First-principles data

transition-state theory on rev-vdW-DF2//r²SCAN+rVV10 (no better than guessing on published processes) gives the initial uptake of MoCl5 after the inhibitor aniline (100 Pa; a full layer wherever it stays) on bare Mo(110) versus bare amorphous HfO2 (p_precursor = 10 Pa) (remark: this method missed its lab check on sticking probabilities; first steps on ideal surfaces, not a film's selectivity; one patch of a glass that a learned potential made; this approach missed its lab check on selectivity; uptake on bare HfO2 may be too high) a log10 of the uptake rate on Mo(110) over that on bare HfO2 (400 °C) of -3.4 and a log10 of the uptake rate on Mo(110) over that on bare HfO2 (550 °C) of -3.6.